DFT results

Formula & Space group & Case & Method & Result & measured \\
\hline
orthorhombic AuBTe2 & #72 & - & r²SCAN+D4 & formation energy per atom 0.12 eV/atom & - \\
anti-CdI2-type Ti2O & P-3m1 & - & DFT (PBEsol) & room-temperature resistivity 22.8 μΩ cm & - \\
cubic palladium oxide Pd2O & #224 & - & DFT (r2SCAN) & formation energy per atom -0.25 eV/atom & - \\
cubic Sc-Hf-Ru compound ScHfRu2 & #225 & - & DFT (r2SCAN) & theoretical density 10.71 g/cm^3; formation energy ΔEcp relative to the most competing phases -8 meV/atom; N(EF) 0.43 per eV per atom & - \\
tetragonal cesium osmium boride CsOs2B2 & #139 & - & DFT (r2SCAN) & V/N 20.9 Å3/atom & - \\
cubic cesium potassium scandium fluoride Cs2KScF6 & #225 & - & DFT (r2SCAN) & electronic contribution to the dielectric constant 2.22; minimum optical phonon frequency at q = 0 46 cm⁻¹; max. Gamma-point phonon frequency (incl. LO/TO splitting) 532 cm⁻¹ & - \\
KVO3 & Pbcm & - & r²SCAN, of the electrons alone, at long wavelengths & refractive index 1.774; n_max − n_min 0.126 & refractive index 1.72 (at 589 nm, least principal value), size of the birefringence 0.142 \\
tetragonal magnesium rhodium germanide Mg2Rh2Ge & #127 & - & a learned potential, at 300 K with vibrations, on a structure that the potential relaxed and DFT didn't & vibrationally corrected equilibrium volume at 300 K (machine learning interatomic potential) 16.39 Å3/atom & - \\
rhombohedral PbHg2Br3Cl3 & #146 & gap: HSE06, wavelength: 589, thickness: 500 & r²SCAN+rVV10 with independent particles and HSE06's gap, at 589 nm & refractive index at 589 nm (for photon energies below the direct gap) 2.38; birefringence Δn at 589 nm for a photon energy below the direct gap 0.055 & - \\
orthorhombic magnesium molybdenum nitride Mg3MoN4 & #31 & - & an independent-particle absorption spectrum (r²SCAN, shifted to HSE06's gap) & birefringence (λ = 589 nm) 0.032; refractive index at a wavelength of 589 nm 2.37; theoretical blueshift of the optical absorption onset from the electronic band gap 0.07 eV & - \\
cubic perovskite TlCdF3 & - & - & DFT (r2SCAN) & electron density-of-states effective mass 1.32 m₀; smallest principal value of the conduction-band effective mass tensor 0.61 m₀; maximum directional electron effective mass 0.61 m₀; CB to CB+1 separation ΔE at the CBM k-point 3.66 eV; hole DOS mass 6.95 m₀; effective hole mass mh* along the direction of smallest mass 1.07 m₀ & - \\
monoclinic magnesium gallium antimonide Mg3GaSb3 & #10 & - & DFT (r2SCAN) & formation energy per atom -0.36 eV/atom & - \\
tetragonal lithium calcium yttrium fluoride Li15Ca5YF28 & #99 & - & DFT (r2SCAN) & theoretical direct gap Eg^dir 6.37 eV & - \\
monoclinic sodium lanthanum iodide Na2LaI5 & #12 & - & DFT (r2SCAN) & theoretical direct gap Eg^dir 3.37 eV & - \\
tetragonal yttrium nickel silicide YNiSi & #109 & - & DFT (r2SCAN) & spectral bandwidth of optical hyperbolicity 0.00 eV; chroma √(a*² + b*²) 19; CIELAB lightness 81; a* (redness/greenness) -4; yellowness (b*) 19; lowest of the three principal plasma energies 4.02 eV & - \\
YTe & P63/mmc & - & DFT (r2SCAN) & formation energy per atom -1.55 eV/atom & - \\